When an O atom (neighbours In at 2.03 Å (which has 5 O), In at 2.04 Å (5 O), In at 2.36 Å (6 O); 3.99 Å from the defect) at an O vacancy (charge 0; the missing O was bonded to 1 In, 1 Ga and 2 Zn; nearest metals In at 1.6 Å, Zn at 1.8 Å, Ga at 2.3 Å, Zn at 2.8 Å and Ga at 3.4 Å) in InGaZnO4 (amorphous, quench rate = 270 K/ps) is calculated with r2SCAN with half a core hole (remark: such values missed their lab check; a learned potential made the glass), the O K-edge XAS onset shift vs. the same atom in the defect-free structure is -0.08 eV and the O K-edge absorption centroid shift relative to the same atom without the defect is 0.10 eV. We ran r2SCAN with a full core hole on the O atom (of those within 4 Å) whose 1s level changes most at an O vacancy (charge +2) in amorphous indium gallium zinc oxide with an atomic ratio of In:Ga:Zn = 4:1:1 (remark: such values missed their lab check; a learned potential made the glass; some sites include a lasting rearrangement of the glass) and found that its chemical shift of the O K-edge NEXAFS onset from the same atom's defect-free value, mean across 31 sites is -0.22 eV, its lowest value over 31 sites of the oxygen K-edge X-ray absorption onset shift, referenced to the same atom without the defect is -1.38 eV, its O K-edge absorption onset shift relative to the same atom without the defect, maximum over 31 sites is 0.40 eV, its site-to-site variation in the shift of the oxygen K-edge onset (1σ, 31 sites) is 0.34 eV, its mean change in the oxygen K-edge X-ray absorption onset energy of the same atom on introducing the defect (5 sites coordinated to 2 In and 1 Ga) is -0.21 eV and its mean change in the O K-edge absorption threshold of each atom on introducing the defect, over the 4 O atoms bonded to 2 In, 1 Ga and 1 Zn is -0.24 eV. When an O atom (of a hydroxyl; neighbours In at 2.17 Å (which has 6 O), In at 2.21 Å (5 O), In at 2.38 Å (6 O); H at 0.971 Å; 0.97 Å from the defect) at interstitial H (charge +1; as a hydroxyl; nearest metals In at 2.7 Å, In at 2.7 Å, In at 2.7 Å, In at 3.2 Å and In at 3.8 Å) in am-In2O3 is calculated with r2SCAN with a full core hole (remark: such values missed their lab check; a learned potential made the glass; the structure isn't a minimum in HSE06), the O K-edge XAS onset shift vs. the same atom in the defect-free structure is 2.50 eV and the O K-edge absorption centroid shift relative to the same atom without the defect is 0.97 eV. We ran LAK with a full core hole on r2SCAN geometries on an O atom (neighbours Zn at 1.91 Å (which has 3 O), In at 2.11 Å (6 O), Zn at 2.13 Å (4 O), Zn at 2.18 Å (4 O); 2.73 Å from the defect) at an O vacancy (charge +2; the missing O was bonded to 4 Zn; nearest metals Zn at 1.5 Å, Zn at 1.9 Å, Zn at 2.8 Å, Zn at 2.9 Å and Zn at 3.0 Å) in non-crystalline In-Zn oxide of metal composition In:Zn = 1:3 (remark: such values missed their lab check; a learned potential made the glass; includes a lasting rearrangement of the glass) and found that its O K-edge XAS onset shift vs. the same atom in the defect-free structure is 0.43 eV and its O K-edge absorption centroid shift relative to the same atom without the defect is -0.29 eV. We ran r2SCAN with half a core hole on an O atom (of a hydroxyl; neighbours Ga at 1.91 Å (which has 5 O), Zn at 1.93 Å (4 O); H at 0.984 Å; 0.98 Å from the defect) at interstitial H (charge +1; as a hydroxyl; nearest metals Ga at 2.4 Å, Ga at 2.5 Å, Zn at 2.5 Å, Ga at 2.6 Å and Ga at 3.4 Å) in non-crystalline Ga-Zn oxide of metal composition Ga:Zn = 2:1 (remark: such values missed their lab check; a learned potential made the glass; includes a lasting rearrangement of the glass) and found that its O K-edge XAS onset shift vs. the same atom in the defect-free structure is 1.52 eV and its O K-edge absorption centroid shift relative to the same atom without the defect is 1.54 eV. When an O atom (of a hydroxyl; neighbours Ga at 1.89 Å (which has 4 O), Ga at 1.90 Å (4 O); H at 1.018 Å; 1.02 Å from the defect) at interstitial H (charge +1; as a hydroxyl; nearest metals Ga at 2.3 Å, Ga at 2.5 Å, Ga at 2.6 Å, Ga at 3.0 Å and Ga at 3.2 Å) in non-crystalline In-Ga oxide of metal composition In:Ga = 1:5 is calculated with LAK with a full core hole on r2SCAN geometries (remark: such values missed their lab check; a learned potential made the glass), the O K-edge XAS onset shift vs. the same atom in the defect-free structure is 2.60 eV and the O K-edge absorption centroid shift relative to the same atom without the defect is 1.53 eV. We ran r2SCAN with half a core hole on an O atom (neighbours Zn at 2.01 Å (which has 4 O), Zn at 2.02 Å (4 O), In at 2.07 Å (4 O), Zn at 2.13 Å (5 O); 2.55 Å from the defect) at an O vacancy (charge 0; the missing O was bonded to 3 In and 2 Zn; nearest metals In at 1.5 Å, Zn at 2.2 Å, Zn at 2.3 Å, In at 2.6 Å and In at 2.6 Å) in non-crystalline In-Zn oxide of metal composition In:Zn = 1:5 (remark: such values missed their lab check; a learned potential made the glass) and found that its O K-edge XAS onset shift vs. the same atom in the defect-free structure is -1.07 eV and its O K-edge absorption centroid shift relative to the same atom without the defect is -0.53 eV. When an O atom (of a hydroxyl; neighbours Ga at 1.91 Å (which has 5 O), Zn at 2.07 Å (5 O); H at 0.971 Å; 0.97 Å from the defect) at interstitial H (charge +1; as a hydroxyl; nearest metals Ga at 2.3 Å, Ga at 2.4 Å, Zn at 2.5 Å, Zn at 2.9 Å and Ga at 3.1 Å) in amorphous In-Ga-Zn oxide (In:Ga:Zn = 1:3:2) is calculated with r2SCAN with half a core hole (remark: such values missed their lab check; a learned potential made the glass; includes a lasting rearrangement of the glass), the O K-edge XAS onset shift vs. the same atom in the defect-free structure is 2.08 eV and the O K-edge absorption centroid shift relative to the same atom without the defect is 1.47 eV. We ran r2SCAN with a full core hole on an O atom (of a hydroxyl; neighbours Ga at 2.03 Å (which has 5 O), Ga at 2.05 Å (6 O), Ga at 2.28 Å (6 O); H at 0.978 Å; 0.98 Å from the defect) at interstitial H (charge +1; as a hydroxyl; nearest metals Ga at 2.4 Å, Ga at 2.5 Å, In at 2.7 Å, Ga at 2.9 Å and Ga at 3.0 Å) in amorphous indium gallium zinc oxide with an atomic ratio of In:Ga:Zn = 2:3:1 (remark: such values missed their lab check; a learned potential made the glass) and found that its O K-edge XAS onset shift vs. the same atom in the defect-free structure is 1.58 eV and its O K-edge absorption centroid shift relative to the same atom without the defect is 0.52 eV. When an O atom (of a hydroxyl; neighbours Ga at 1.87 Å (which has 4 O), In at 2.25 Å (6 O); H at 0.971 Å; 0.97 Å from the defect) at interstitial H (charge +1; as a hydroxyl; nearest metals Ga at 2.3 Å, In at 2.8 Å, Ga at 3.0 Å, Zn at 3.1 Å and Ga at 3.2 Å) in amorphous indium gallium zinc oxide with an atomic ratio of In:Ga:Zn = 1:4:1 is calculated with LAK with a full core hole on r2SCAN geometries (remark: such values missed their lab check; a learned potential made the glass; includes a lasting rearrangement of the glass), the O K-edge XAS onset shift vs. the same atom in the defect-free structure is 2.28 eV and the O K-edge absorption centroid shift relative to the same atom without the defect is 0.39 eV. We ran LAK with a full core hole on r2SCAN geometries on an O atom (of a hydroxyl; neighbours In at 2.24 Å (which has 6 O), In at 2.40 Å (6 O), In at 2.47 Å (6 O); H at 0.977 Å; 0.98 Å from the defect) at interstitial H (charge +1; as a hydroxyl; nearest metals In at 2.4 Å, In at 2.6 Å, In at 2.6 Å, In at 2.8 Å and In at 2.9 Å) in amorphous In-Ga oxide (In:Ga = 3:1) (remark: such values missed their lab check; a learned potential made the glass) and found that its O K-edge XAS onset shift vs. the same atom in the defect-free structure is 1.81 eV and its O K-edge absorption centroid shift relative to the same atom without the defect is 0.89 eV. When an O atom (of a hydroxyl; neighbours Ga at 1.90 Å (which has 4 O), Zn at 2.14 Å (4 O), Zn at 2.33 Å (4 O); H at 0.989 Å; 0.99 Å from the defect) at interstitial H (charge +1; as a hydroxyl; nearest metals Ga at 2.4 Å, Ga at 2.6 Å, Zn at 2.6 Å, Zn at 2.6 Å and Zn at 2.6 Å) in amorphous Ga-Zn oxide (Ga:Zn = 1:1) is calculated with LAK with a full core hole on r2SCAN geometries (remark: such values missed their lab check; a learned potential made the glass; includes a lasting rearrangement of the glass), the O K-edge XAS onset shift vs. the same atom in the defect-free structure is 2.07 eV and the O K-edge absorption centroid shift relative to the same atom without the defect is 1.13 eV. When an O atom (neighbours Zn at 2.03 Å (which has 5 O), In at 2.09 Å (3 O), In at 2.11 Å (5 O), Zn at 2.14 Å (4 O); 2.93 Å from the defect) at an O vacancy (charge 0; the missing O was bonded to 3 In and 1 Zn; nearest metals In at 1.2 Å, Zn at 2.1 Å, In at 2.3 Å, In at 3.1 Å and In at 3.2 Å) in amorphous In-Zn oxide (In:Zn = 1:2) is calculated with r2SCAN with half a core hole (remark: such values missed their lab check; a learned potential made the glass; the structure isn't a minimum in HSE06), the O K-edge XAS onset shift vs. the same atom in the defect-free structure is -0.61 eV and the O K-edge absorption centroid shift relative to the same atom without the defect is 0.06 eV. We ran r2SCAN with a full core hole on an O atom (of a hydroxyl; neighbours Ga at 1.92 Å (which has 5 O), Ga at 2.04 Å (5 O); H at 0.973 Å; 0.97 Å from the defect) at interstitial H (charge +1; as a hydroxyl; nearest metals Ga at 2.4 Å, Ga at 2.4 Å, Ga at 2.7 Å, Ga at 2.8 Å and Ga at 3.0 Å) in non-crystalline In-Ga oxide of metal composition In:Ga = 1:2 (remark: such values missed their lab check; a learned potential made the glass; includes a lasting rearrangement of the glass) and found that its O K-edge XAS onset shift vs. the same atom in the defect-free structure is 1.56 eV and its O K-edge absorption centroid shift relative to the same atom without the defect is 0.88 eV. We ran LAK with a full core hole on r2SCAN geometries on an O atom (of a hydroxyl; neighbours Ga at 1.91 Å (which has 4 O), Ga at 2.05 Å (6 O), Ga at 2.30 Å (6 O); H at 0.976 Å; 0.98 Å from the defect) at interstitial H (charge +1; as a hydroxyl; nearest metals Ga at 2.3 Å, Ga at 2.4 Å, Ga at 2.7 Å, Ga at 2.7 Å and Ga at 3.0 Å) in am-Ga2O3 (remark: such values missed their lab check; a learned potential made the glass) and found that its O K-edge XAS onset shift vs. the same atom in the defect-free structure is 1.67 eV and its O K-edge absorption centroid shift relative to the same atom without the defect is 0.48 eV. When an O atom (of a hydroxyl; neighbours In at 2.18 Å (which has 6 O), In at 2.29 Å (6 O), In at 2.56 Å (6 O); H at 0.975 Å; 0.97 Å from the defect) at interstitial H (charge +1; as a hydroxyl; nearest metals Zn at 2.5 Å, In at 2.6 Å, In at 2.7 Å, In at 2.9 Å and In at 3.1 Å) in amorphous In-Zn oxide (In:Zn = 5:1) is calculated with r2SCAN with a full core hole (remark: such values missed their lab check; a learned potential made the glass), the O K-edge XAS onset shift vs. the same atom in the defect-free structure is 1.88 eV and the O K-edge absorption centroid shift relative to the same atom without the defect is 0.94 eV.